Calculated properties

1. tetragonal ordered K₀.₅Rb₀.₅H (space group P4/mmm): GGA-PBEsol bulk modulus 16 GPa